Calculated properties

compound; symmetry; system; theory; remark; result
aqueous [Cu(H3SiO4)(H2O)5]⁺ ion; -; "octahedral, doublet, ligand bound by 1 O, protonated at O ×3; ligand, in any protonation state: silicate"; B3LYP-D4/C-PCM with 12 explicit outer waters; -; "mean bond length from Cu to the ligand's O 1.927 Å; mean bond length from Cu to water 2.225 Å; number of hydrogen bonds donated to the outer waters 11; number of hydrogen bonds accepted from the outer waters 7"
amorphous In-Ga-Zn oxide (In:Ga:Zn = 5:1:3); -; "Zn atom (bonded to 4 O; 3.83 Å from the defect) at an O vacancy holding one H (charge -1; as H on metal; the missing O was bonded to 1 Ga and 2 Zn; nearest metals In at 1.6 Å, In at 1.8 Å, Zn at 1.9 Å, Zn at 3.5 Å and In at 3.6 Å)"; DFT-r2SCAN; "not checked against measurements; a learned potential made the glass; it may ionize in a larger cell; metals trap two of the electrons, and in HSE06 such forms are almost never as stable as charge +1; without the cell's charged background, about 0.2 eV higher per unit of positive charge; with the core hole its sign may differ"; "initial-state Zn 1s binding-energy shift (relative to its element's mean in the defect-free film) 0.03 eV; initial-state Zn 1s binding-energy shift (relative to the same atom without the defect) -0.15 eV"
gaseous Ru(O2CH)3⁻; -; anion of: tris(formato)ruthenium; ωB97M-V//ωB97X-D3(BJ); -; ground-state spin multiplicity 1
I + Os system (two neutral atoms in free space); -; lowest-energy state found, classical scattering from the repulsive branch, as a function of c.m. collision energy; scalar-relativistic Hartree-Fock; not checked against measurements; "momentum-transfer cross section (at 100 eV) 5.92 Å²; momentum-transfer cross section (at 300 eV) 3.85 Å²; momentum-transfer cross section (at 1000 eV) 2.20 Å²; momentum-transfer cross section (at 3000 eV) 1.23 Å²"
the reaction TaI5(g) + 13/8 Si2H6(g) → TaSi2(s) + 5/4 SiI4(g) + 39/8 H2(g); -; -; CCSD(T) with measured sublimation enthalpies and rev-vdW-DF2's formation energy of the solid; -; reaction enthalpy at 298 K -2.40 eV
InAs (space group F-43m) doped with 6.6×10²⁰ cm⁻³ C occupying 3.7% of the As sublattice; -; periodic impurity array (q = 0), undoped r2SCAN+rVV10 latt. params., w/o SOC; LAK on r2SCAN geometries; not checked against measurements; "Fermi level below the valence band edge 0.184 eV; Fermi level below the conduction band edge 0.636 eV"
α-cristobalite SiO2(101) with 4.9 single silanols per nm²; -; "band of the symmetric N-C stretch of CH3 bonded to N (mixed with the rock of CH3 bonded to N; 2 modes per cell) at the reacting site before the step O-Hf(C5H5)(NMe2)2* → O-HfH(C5H5)(NMe2)* + MeN=CH2 (earlier: HfCp(NMe2)3 binds at O-H and loses NMe2 as HNMe2), 1.6 nm² cell"; r2SCAN+rVV10; such values missed their lab check in r2SCAN+rVV10; "harmonic wavenumber (intensity-weighted mean) 947 cm-1; harmonic wavenumber with D in place of H 833 cm-1"
cobalt at the coincidence-lattice interface of molybdenum (110) with the tantalum-terminated (0001) face of WC-type TaN; -; one solute atom per 1.05 nm², with TaN strained 1.4% and -0.7% to fit a 15:14 surface-cell match at 0.4° rotation; RPBE; "the same calculation in r2SCAN missed its lab check; an idealized interface, with no sites tried inside the TaN"; Rice-Wang change in the work of separation per solute atom (negative if embrittling) (solute on the TaN fracture surface) -0.43 eV
tetragonal rutile stannic oxide; -; Mg_Sn, charge state -2; DFT-PBEsol; -; "on-site force constant of Mg (softest direction) 7.5 eV/Å²; on-site force constant of Mg (intermediate direction) 8.7 eV/Å²; on-site force constant of Mg (stiffest direction) 12.5 eV/Å²"
CH2C(CH)O* → CH2CO* + CH* on Ni(111); -; -; optB88-vdW//rev-vdW-DF2; the same calculation in rev-vdW-DF2 missed its lab check; activation barrier from the adsorbed reactant 0.54 eV
non-crystalline InGaZnO4; -; "Ga atom (with a share of the trapped electrons; neighbours O at 1.89, 1.90 and 1.91 Å; nearest metal Zn at 2.56 Å; 1.7 Å from the defect) at an O vacancy (charge 0; the missing O was bonded to 1 In, 1 Ga and 1 Zn; nearest metals Ga at 1.7 Å, Zn at 1.8 Å, In at 2.4 Å, Zn at 3.2 Å and In at 3.4 Å)"; DFT-r2SCAN; "such values missed their lab check; a learned potential made the glass; the sign means little, as η is near 1"; "quadrupole coupling C_Q of ⁷¹Ga 17.2 MHz; field-gradient asymmetry η 0.84"
amorphous In-Ga-Zn oxide (In:Ga:Zn = 1:3:2); -; "O atom (neighbours Ga at 1.91 Å (which has 4 O), In at 2.14 Å (5 O), In at 2.14 Å (5 O), Zn at 2.43 Å (4 O); 2.69 Å from the defect) at an O vacancy holding one H (charge -1; as H on metal; the missing O was bonded to 1 In and 2 Ga; nearest metals Ga at 1.5 Å, Ga at 1.7 Å, In at 2.7 Å, Zn at 3.1 Å and In at 3.5 Å)"; HSE06 on r2SCAN geometries; "such values missed their lab check; a learned potential made the glass; metals trap two of the electrons, and in HSE06 such forms are almost never as stable as charge +1"; "quadrupole coupling C_Q of ¹⁷O 2.44 MHz; field-gradient asymmetry η 0.15"
fluorinated β-Ga2O3(010), θ(F) = 11.6 nm⁻²; -; reaction GaBr2* + F* + HBr(g) → GaBr3* + HF(g) at a top Ga atom (originally bonded to 3 F and 2 O), periodic surface cell, 1.37 nm² in area; HSE06-D3(BJ)//r2SCAN+rVV10; "not checked against measurements; a state may be metastable; the surface is metastable, as it has a lower form"; reaction energy of the ligand's uptake 0.01 eV
monoclinic hafnia; P21/c; Mg_Hf, charge -1, spin 1/2, about C1 symmetry, nucleus: O with 3 Hf at 2.04 to 2.18 Å, 2.71 Å from the atom with the most spin; DFT-HSE06; this charge is never the stable one; "isotropic ¹⁷O hyperfine coupling a -10.4 MHz; axial ¹⁷O hyperfine coupling b (A∥ = a + 2b) -8.09 MHz; net spin on the atom (in its Voronoi cell) 0.045 electrons; net s spin on the atom (in its PAW sphere) 0.002 electrons; net p spin on the atom (in its PAW sphere) 0.041 electrons"
gaseous diethylzinc (ZnEt2); -; "C atom (bonded to 3 H and C; one of 2 alike), free gas-phase molecule"; r2SCAN ΔSCF on r2SCAN+rVV10 geometries; its lab check passed, but lacked some of these elements; "core-level C 1s binding energy (from the vacuum level, calibrated to one measured line) 290.37 eV; core-level C 1s binding-energy shift (relative to C bonded to 4 H in gaseous CH4) -0.47 eV; initial-state part of the C 1s shift (relative to C bonded to 4 H in gaseous CH4) 0.18 eV; final-state (screening) part of the C 1s shift (relative to C bonded to 4 H in gaseous CH4) -0.65 eV"
amorphous In-Ga-Zn oxide (In:Ga:Zn = 10:1:1); -; O atom (bonded to 2 In, 1 Ga and 1 Zn at 1.88 to 2.22 Å), defect-free, quenched sample 4; r2SCAN with semicore states; "such values missed their lab check; a learned potential made the glass"; quadrupole coupling C_Q of ¹⁷O -2.65 MHz